HSEsol predicts that monoclinic Mg15HgTe8S8 (C2) has a magnetization M of 0.0 Bohr magnetons per atom.
r2SCAN+rVV10 gives monoclinic Cu2CdSnTe3S (Cm) a magnetization M of 0.0 Bohr magnetons per atom.
r2SCAN+rVV10 predicts that orthorhombic calcium orthogermanate (Ca2GeO4) (Pbam) has a magnetization M of 0.0 Bohr magnetons per atom.
r2SCAN+rVV10 predicts that trigonal LiAgI2 (P3m1) has a magnetization M of 0.0 Bohr magnetons per atom.
r2SCAN+rVV10 gives cubic PtGeTe (P213) a magnetization M of 0.0 Bohr magnetons per atom.
DFT (r2SCAN) gives Sc2ZrCo (Cmcm) a magnetization M of 0.0 Bohr magnetons per atom.
r2SCAN+U gives Y16TiMo15O48 (P-1) a magnetization M of 0.0 Bohr magnetons per atom.
hybrid DFT (HSE06) predicts that triclinic Rb3NaNb4(PO4)8 (P1) has a magnetization M of 0.0 Bohr magnetons per atom.
r2SCAN+U predicts that Cu16Cd7FeO32 (I-4) (remark: the magnetic order is undecided) has a magnetization M of 0.1 Bohr magnetons per atom.
r2SCAN+rVV10 predicts that BiAl2Se4 (P4/nnc) has a magnetization M of 0.0 Bohr magnetons per atom.
DFT (r2SCAN) predicts that cubic La3In5O12 (Ia-3d) has a magnetization M of 0.0 Bohr magnetons per atom.
r2SCAN+rVV10 predicts that tetragonal SrRuGe (P4/nmm) has a magnetization M of 0.0 Bohr magnetons per atom.